Computed values

hydroxylated α-cristobalite SiO2(101) with 4.9 single silanols per nm², reaction O-Sc(C5H5)2* + O3 → O-Sc(C5H5)(C5H5O3)* (oxidant's insertion; following O-H* + ScCp3 → O-Sc(C5H5)2* + CpH; the grafted Sc is bonded to one O and one OH of the surface), surface cell area 1.63 nm² / r2SCAN+rVV10 / change in activation energy on including ZPE, with the adsorbed state as the initial state: 0.00 eV / ZPE correction to the transition state energy, referenced to the separated reactants: 0.05 eV / zero-point vibrational energy (ZPVE) correction to the adsorption energy of the reactant before it reacts: 0.05 eV / zero-point energy correction to the reaction energy from the separated reactants to the product: 0.12 eV